Simulation summary

Formula; Case; Functional; Remark; C_Q(⁶⁷Zn) [MHz]
underdense amorphous InGaZnO4 of density 5.53 g/cm³; Zn atom (bonded to 4 O at 1.97 to 2.10 Å), defect-free quenched configuration #8; r2SCAN with semicore states; "such values missed their lab check; a learned potential made the glass"; 20.7